BiSbSeTe2, Br atom occupying a Te lattice site (next to 3 Bi) in a sheet, with 7.14% bromine
functional: HSE06
remark: doubtful: the k-mesh, or the interpolation on it, may be too coarse
calculated largest eigenvalue gap in the neighborhood of the Fermi level: 0.842 eV
cell spin magnetic moment: 1 Bohr magnetons

YScO3 (Pnma)
functional: r2SCAN+D3(BJ)
calculated largest eigenvalue gap in the neighborhood of the Fermi level: 5.077 eV
calculated energy gap between occupied and unoccupied states: 5.077 eV
experiment: YScO3 (amorphous): band gap = 6.0 eV (film)

ordered Ga0.6Al0.4P0.4As0.6 (C2), Fe atom occupying a Ga lattice site (next to 3 As and 1 P), sublattice concentration 1/9
functional: HSE06
calculated largest eigenvalue gap in the neighborhood of the Fermi level: 1.240 eV
calculated energy gap between occupied and unoccupied states: 1.240 eV
cell spin magnetic moment: 5 Bohr magnetons
maximum site-projected spin moment: 3.792 Bohr magnetons

chalcopyrite ZnGeP2 (I-42d)
functional: DD-RSH-CAM
calculated largest eigenvalue gap in the neighborhood of the Fermi level: 1.849 eV
calculated energy gap between occupied and unoccupied states: 1.849 eV
experiment: band gap = 2.2 eV

ordered Mg0.2Zn0.8Se0.8Te0.2 (Cm), neutral missing Se atom (site 4 of 4), cell size N_atoms = 30
functional: DD-RSH-CAM
calculated largest eigenvalue gap in the neighborhood of the Fermi level: 2.904 eV
calculated energy gap between occupied and unoccupied states: 2.904 eV

ordered In0.25Al0.75P0.5Sb0.5 (Cmm2), neutral Sb on the In site, cell size N_atoms = 32
functional: mBEEF
calculated largest eigenvalue gap in the neighborhood of the Fermi level: 0.515 eV
calculated energy gap between occupied and unoccupied states: 0.515 eV

Mo3S3Se2Te (P1)
functional: r2SCAN+rVV10
calculated largest eigenvalue gap in the neighborhood of the Fermi level: 0.913 eV
calculated energy gap between occupied and unoccupied states: 0.913 eV

ordered Ga0.5Al0.5P0.875As0.125 (Cm)
functional: r²SCAN
calculated largest eigenvalue gap in the neighborhood of the Fermi level: 1.745 eV
calculated energy gap between occupied and unoccupied states: 1.745 eV

PbCdS2 (P1), neutral S on the Pb site (site 3 of 3), cell size N_atoms = 24
functional: r²SCAN
calculated largest eigenvalue gap in the neighborhood of the Fermi level: 1.146 eV
calculated energy gap between occupied and unoccupied states: 1.146 eV

15R-SiC (R3m), Ru atom occupying a Si lattice site (site 2 of 5), sublattice concentration 1/20
functional: GGA-PBEsol
remark: doubtful
calculated largest eigenvalue gap in the neighborhood of the Fermi level: 0.571 eV
experiment: undoped SiC (15R, R3m): band gap = 3.0 eV (indirect)

KNaTeBr6 (P312), neutral missing Br atom, cell size N_atoms = 27
functional: DD-RSH-CAM
remark: doubtful
calculated largest eigenvalue gap in the neighborhood of the Fermi level: 3.062 eV

W2VReS8 (Pmm2), As atom occupying a S lattice site (site 4 of 4), sublattice concentration 1/16
functional: HSE06+D3(BJ)
calculated largest eigenvalue gap in the neighborhood of the Fermi level: 0.702 eV
calculated energy gap between occupied and unoccupied states: 0.000 eV

CdSe (Fm-3m)
functional: HSE06
calculated largest eigenvalue gap in the neighborhood of the Fermi level: 0.285 eV
calculated energy gap between occupied and unoccupied states: 0.285 eV
experiment: CdSe (phase not stated): band gap = 1.8 eV (300 K, direct; wurtzite or zinc blende not distinguished)

La2Ti2O7 (C2/m), neutral missing O atom (site 1 of 3), cell size N_atoms = 33
functional: HSE06
calculated largest eigenvalue gap in the neighborhood of the Fermi level: 2.901 eV
calculated energy gap between occupied and unoccupied states: 2.630 eV
experiment: undoped La2Ti2O7 (P21): optical gap = 4.0 eV

ordered Ga0.25Al0.75As (R3m)
functional: HSE06
calculated largest eigenvalue gap in the neighborhood of the Fermi level: 1.912 eV
calculated energy gap between occupied and unoccupied states: 1.912 eV
experiment: Ga0.25Al0.75As (alloy, F-43m): band gap = 2.0 eV (300 K, indirect, Schottky barrier photoresponse)

MgCrP2O7 (C2), As atom occupying a P lattice site, with 12.5% arsenic
functional: B3LYP
calculated largest eigenvalue gap in the neighborhood of the Fermi level: 4.021 eV
calculated energy gap between occupied and unoccupied states: 4.021 eV
cell spin magnetic moment: 16 Bohr magnetons
maximum site-projected spin moment: 3.390 Bohr magnetons